DFT results

Compound & Space group & Case & Theory & Result \\
\hline
MnV2B4 & Immm & - & DFT-PBEsol & bulk modulus 286 GPa \\
Ti8NiCd3 & P4/mmm & - & PET-OMat-S (machine-learned potential) & lowest optical phonon frequency at Γ (imaginary shown as negative) 42.38 1/cm \\
SrCaAgMg & P21/m & - & PET-MAD-S 1.6 (machine-learned potential) & atomic volume 32 Å3/atom \\
Ni2SSe2 & R-3m & at 1.5 GPa & v2-sregTM & electronic density of states near the Fermi level (within about 0.2 eV) 0.627 states/eV per atom \\
Cd3HgS4 & Amm2 & +0.75% biaxial strain in the (010) plane & DFT (LDA) & calculated smallest direct gap 0.811 eV \\
Na2CdSnCl6 & R3 & - & PET-OMat-S (machine-learned potential) & VRH shear modulus G 9.06 GPa; E_VRH 24.38 GPa; c11 37.81 GPa; c12 20.72 GPa; c13 20.61 GPa; c33 36.03 GPa \\
Ag4NiIn3 & P2/m & +2% biaxial strain in the (100) plane & DFT-r2SCAN & atomic volume 19 Å3/atom \\
Sr4AgAuO6 & Cmcm & at 20 GPa & DFT-r2SCAN & calculated smallest direct gap 1.884 eV \\